Simulation summary

Calculations on SrAs2O4 in C2/m with r2SCAN and r2SCAN+rVV10 (remark: has imaginary modes) yield a high-frequency dielectric constant of 3.52, an index of refraction of 1.88, a n_max − n_min of 0.383, a below-bandgap Fresnel reflectance of 0.093, an αel of 13.0 Å³ per formula unit and a wavenumber of the highest-lying longitudinal polar phonon of 820 1/cm.
Calculations on Na2C3O2 in C2/c with r2SCAN yield a Na phonon band center of 172 1/cm, a C phonon band center of 738 1/cm and an O phonon band center of 478 1/cm.
Calculations on n-type carriers in Bi3SbTe6 in P21/m with r2SCAN + spin-orbit coupling (remark: The undoped crystal's own electrons and holes change the coefficient by 10 μV/K or more up to 10¹⁹ per cm³ at 600 K and up to 10²⁰ at 900 K, and the second set's often at heavier doping and lower temperature too. Those values hang on the gap, and on giving electrons and holes the same relaxation time. r2SCAN usually makes a gap too narrow. HSE06 gives these bands a gap of 0.48 eV) yield an absolute Seebeck coefficient S(T = 300 K) at doping level N = 1e+18 cm⁻³ of -507 μV K⁻¹, an absolute Seebeck coefficient S(T = 300 K) at doping level N = 1e+19 cm⁻³ of -312 μV K⁻¹, an absolute Seebeck coefficient S(T = 300 K) at doping level N = 1e+20 cm⁻³ of -127 μV K⁻¹ and an absolute Seebeck coefficient S(T = 300 K) at doping level N = 1e+21 cm⁻³ of -26 μV K⁻¹.
With r2SCAN + spin-orbit coupling, we obtain for free holes in Zn2SiS4 in I-42m a (S²σ/τ)_max at room temperature of 19 ×10¹⁰ W/(m K² s), a (S²σ/τ)_max at T = 600 K of 38 ×10¹⁰ W/(m K² s) and a (S²σ/τ)_max at T = 900 K of 47 ×10¹⁰ W/(m K² s).
Calculations on wurtz-stannite Cu2ZnSiS4 with r2SCAN yield a high-frequency dielectric constant of 6.70, an ionic contribution to the dielectric constant of 2.10, an index of refraction of 2.59, a n_max − n_min of 0.095, a below-bandgap Fresnel reflectance of 0.196 and an αel of 22.4 Å³ per formula unit.
Calculations on La4N2Te2S in C2/m with r2SCAN+rVV10 yield a one-dimensional rms displacement of La atoms at 298 K of 0.085 Å, a one-dimensional rms displacement of N atoms at 298 K of 0.091 Å, a one-dimensional rms displacement of Te atoms at 298 K of 0.098 Å and a one-dimensional rms displacement of S atoms at 298 K of 0.093 Å.
Calculations on n-type carriers in RbSb2 in C2/m with HSE06 + spin-orbit coupling yield a largest ratio of power factor to scattering time at room temperature with a thermopower of at least 100 μV/K in magnitude of 12 ×10¹⁰ W/(m K² s).
Calculations on NiCoCrO4 in P4122 with r2SCAN+U yield an avg. on-site spring constant k of Ni of 233 N/m, an avg. on-site spring constant k of Co of 240 N/m, an avg. on-site spring constant k of Cr of 360 N/m and an avg. on-site spring constant k of O of 214 N/m.